HSE gives ZrIrNiSn [#160] (uniaxially strained by +1.2% along [11$\bar{2}$0]) a calculated band gap of 0.00 eV. HSE predicts that AgCd$_{2}$InSe$_{4}$ [#121] has a calculated band gap of 1.20 eV. HSE06+D3(BJ) gives AsSe$_{2}$ [#12] (pressure: 2 GPa) a calculated band gap of 1.02 eV. evGW0@r2SCAN gives RbAg2AuSe2 [C2/m] a calculated band gap of 2.74 eV. DD-PBE0 predicts that baddeleyite-type TaNO (pressure: 5 GPa) has a calculated band gap of 2.94 eV. As measured, TaNO (P21/c) at ambient pressure has a band gap of 2.5 eV. HSE predicts that MnSn$_{2}$O$_{2}$Cl$_{2}$ [#12] (parallel spins) has a calculated band gap of 3.53 eV. HSEsol predicts that Au$_{6}$Si [#166] has a calculated band gap of 0.00 eV. DSH predicts that arsenic(III) chloride [#148] has a calculated band gap of 7.00 eV.